{"formula": "a single N adatom on monolayer 1T-SnS2", "xc": "r²SCAN+rVV10", "remark": "the adatom is metastable, as it's lower once it enters or rearranges the surface", "nearest S neighbor distance at the minimum-energy binding site [Å]": 1.58, "vertical distance above the outermost atom of the clean surface, at the minimum-energy site [Å]": 0.48, "Bader charge at the preferred adsorption site [e]": -1.21, "magnitude of the adatom's Hirshfeld magnetic moment (spin only) at the lowest-energy site [Bohr magnetons]": 0.50}
{"formula": "a single Pt adatom on monolayer 1T-ZrS2", "xc": "r²SCAN+rVV10", "nearest S neighbor distance at the minimum-energy binding site [Å]": 2.32, "vertical distance above the outermost atom of the clean surface, at the minimum-energy site [Å]": 0.53, "Bader charge at the preferred adsorption site [e]": -0.17, "magnitude of the adatom's Hirshfeld magnetic moment (spin only) at the lowest-energy site [Bohr magnetons]": 0.00}